{"compound": "amorphous phase of MgSiO3", "system": "reaction Si-O + H2O → Si-OH + H-O of one molecule with one Si-O bond, at one 1.71 Å bond picked for a low product, with the attacked Si bonded to 4 O, and the leaving O to 2 Si and 1 Mg at angles of 112° and 112° to the bond", "method": "rev-vdW-DF2 on r2SCAN+rVV10 geometries", "remark": "not checked against measurements; a learned potential made the glass; other bonds change too; the search is unsure in glasses with a metal; counted from a lower form of the glass", "relative energy ΔE of the reactant complex (free gas + empty glass = 0) [eV]": -0.20}
{"compound": "Si28B6P4O75 glass (a borophosphosilicate with Si, B and P in the atomic proportions 14:3:2)", "system": "reaction P-O + HF → P-F + H-O of one molecule with one P-O bond, at one 1.56 Å bond picked as typical, with the attacked P bonded to 4 O, and the leaving O to 1 P and 1 Si at an angle of 151° to the bond", "method": "r2SCAN+rVV10", "remark": "not checked against measurements; the glass is a bond-switching model", "relative energy ΔE of the reactant complex (free gas + empty glass = 0) [eV]": -0.58}
{"compound": "amorphous ZrO2", "system": "reaction Zr-O + H2O → Zr-OH + H-O of one molecule with one Zr-O bond, at one 1.96 Å bond picked for a low product, with the attacked Zr bonded to 6 O, and the leaving O to 2 Zr at an angle of 146° to the bond", "method": "rev-vdW-DF2 on r2SCAN+rVV10 geometries", "remark": "not checked against measurements; a learned potential made the glass; other bonds change too; the search is unsure in glasses with a metal", "relative energy ΔE of the reactant complex (free gas + empty glass = 0) [eV]": -0.67}
{"compound": "hydrogen-free a-SiOC containing 9 at.% carbon (Si42C10O64 cell)", "system": "reaction Si-O + H2O → Si-OH + H-O of one molecule with one Si-O bond, at one 1.61 Å bond picked as typical, with the attacked Si bonded to 4 O, and the leaving O to 2 Si at an angle of 129° to the bond", "method": "r2SCAN on r2SCAN+rVV10 geometries", "remark": "not checked against measurements; the glass is a bond-switching model", "relative energy ΔE of the reactant complex (free gas + empty glass = 0) [eV]": -0.32}
{"compound": "amorphous SiO2", "system": "reaction Si-O + H2S → Si-SH + H-O of one molecule with one Si-O bond, at one 1.62 Å bond picked as typical, with the attacked Si bonded to 4 O, and the leaving O to 2 Si at an angle of 142° to the bond", "method": "PBE0-D3(BJ) on r2SCAN+rVV10 geometries", "remark": "not checked against measurements; a learned potential made the glass", "relative energy ΔE of the reactant complex (free gas + empty glass = 0) [eV]": -0.36}
{"compound": "P-doped silica glass (PSG, atomic P/Si = 1/8, Si32P4O74 supercell)", "system": "reaction P=O + HF → P(F)-OH of one molecule with one P=O bond, at one 1.46 Å bond picked as typical, with the attacked P bonded to 4 O, and the double bond's O to 1 P", "method": "r2SCAN+rVV10", "remark": "not checked against measurements; the glass is a bond-switching model", "relative energy ΔE of the reactant complex (free gas + empty glass = 0) [eV]": -0.64}
{"compound": "amorphous phase of Si2N2O", "system": "reaction Si-O + H2 → Si-H + H-O of one molecule with one Si-O bond, at one 1.65 Å bond picked as typical, with the attacked Si bonded to 1 O and 3 N, and the leaving O to 2 Si at an angle of 115° to the bond", "method": "rev-vdW-DF2 on r2SCAN+rVV10 geometries", "remark": "not checked against measurements; a learned potential made the glass", "relative energy ΔE of the reactant complex (free gas + empty glass = 0) [eV]": 0.57}
{"compound": "methyl-terminated OSG (SiCOH) with Me/Si = 1.0 (Si22C22O33H66 cell)", "system": "reaction Si-O + H2O → Si-OH + H-O of one molecule with one Si-O bond, at one 1.63 Å bond picked as typical, with the attacked Si bonded to 3 O and 1 C, and the leaving O to 2 Si at an angle of 148° to the bond", "method": "PBE0-D3(BJ) on r2SCAN+rVV10 geometries", "remark": "not checked against measurements; the glass is a bond-switching model", "relative energy ΔE of the reactant complex (free gas + empty glass = 0) [eV]": -0.22}